orthorhombic Si₂CN₄(100) surface (Aea2, no. 41), 13.8-Å-thick slab by PBE0@PBE → EA 1.98 eV
rhombohedral Ge₅Si₂C₃(11-20) surface (R3m, no. 160), 5.2-Å-thick slab by DFT-PBE → E_surf 0.63 J m⁻²
rhombohedral Bi₂Se₃ (R-3m, no. 166), two-dimensional structure, 3 ML by PBE+D3(BJ) → EA 5.11 eV
cubic NiS(001) surface (Fm-3m, no. 225), 14.0-Å-thick slab by DFT-PBEsol → electron work function 5.25 eV
trigonal Ba₃SrTaNbO₉ (P3m1, no. 156) by PW91 → formation energy from the elements -3.06 eV per atom
trigonal InGaSe₂ (P-3m1, no. 164), two-dimensional structure, layer number N = 1 by r2SCAN+D3(BJ) (remark: doubtful) → ionization potential 6.36 eV
orthorhombic Pb₃CdS₄ (Pmmm, no. 47), substitutional Sb on the Pb site (Sb_Pb) (site 2 of 2), 16.7% Sb substitution by DFT (r2SCAN) → calculated widest band gap in the vicinity of the Fermi level 0.230 eV, calculated HOMO-LUMO gap 0.000 eV
LiMgPtSn (F-43m), Zn substituting for Mg, 1 in 8 by DFT (r2SCAN) → substitutional energy 0.70 eV
TaNbC2 (R-3m), (11-20) surface, 9.4 Å film by DFT-PBEsol → electron work function 4.00 eV
InSe, sheet by rev-vdW-DF2 → EA 4.74 eV
orthorhombic TaNbW₂S₈ (Pmm2, no. 25), substitutional Sb on the W site (Sb_W) (site 2 of 2), site fraction 1/4 by rev-vdW-DF2 → average DOS within approximately ±0.4 eV of the Fermi level 0.364 states/eV per atom
monoclinic CdSnO₃(001) surface (C2/m, no. 12), 7.0-Å-thick slab by DFT-PBEsol → average nearest-neighbor distance 2.046 Å, film thickness (nucleus to nucleus) 7.253 Å, shortest interatomic distance d_min 2.018 Å